With r2SCAN on r2SCAN+rVV10 geometries, we obtain for a free-standing (011) film of 8 cation layers cut from polar orthorhombic (Pca21) ZrO2 (polar axis c, with 2 H2O taken up on each face and 1 × (H⁺ taken off on the positive face and H⁺ added on the negative face) per 38 Å² cell) (remark: not checked against measurements; the bare film is only metastable) a ΔE per cell for H2O uptake by the bare film (ΔE < 0 is favorable) of -6.767 eV.

Calculations on a substrate-free HfO2 film with a thickness of 8 cation layers, cut parallel to the (101) plane of the polar Pca21 crystal (polar axis c, with 1 H2O taken up on each face and 1 × (H⁺ taken off on the positive face and H⁺ added on the negative face) per 36 Å² cell) with r2SCAN on r2SCAN+rVV10 geometries (remark: not checked against measurements; the bare film is only metastable) yield a ΔE per cell for H2O uptake by the bare film (ΔE < 0 is favorable) of -5.314 eV.

Calculations on a freestanding Hf0.5Zr0.5O2 membrane with (001) faces and 6 cation layers, derived from the antipolar orthorhombic Pbca polymorph (indexed on a 10.0 × 5.2 × 5.1 Å cell, Hf and Zr in alternate planes, with 2 HF taken up on each face per 53 Å² cell) with PBEsol on r2SCAN+rVV10 geometries (remark: not checked against measurements; the bare film is only metastable) yield a binding energy per adsorbed HF relative to the pristine film (negative for favorable binding) of -2.651 eV.